First-principles data

crystal & symmetry & system & theory & remark & result \\
\hline
hexagonal Ru & P6₃/mmc, no. 194 & unsupported Ø 0.94 nm nanowire with [21̄1̄0] axial orientation, made, 14-atom repeat unit & r2SCAN meta-GGA & magnetic here, unlike the bulk, perhaps spuriously; functionals differ widely on its moments; its moments gain little, and may vanish with more k-points & largest atomic moment, m_max 0.64 μ_B; minimum atomic magnetic moment m_min (negative when opposite to the largest moment) -0.18 μ_B; summed site magnetic moments Σm_i per 14-atom cell 1.72 μ_B \\
Rh(Me-amd)(CO)2 adsorbed on Rh(111) & - & Me-amd: N,N'-dimethylacetamidinate & rev-vdW-DF2 & this method missed its lab check on binding energies & harmonic Gibbs free energy of adsorption at 10 Pa and 200 °C -1.97 eV; harmonic Gibbs free energy of adsorption at 10 Pa and 300 °C -1.63 eV; harmonic Gibbs free energy of adsorption at 10 Pa and 400 °C -1.30 eV \\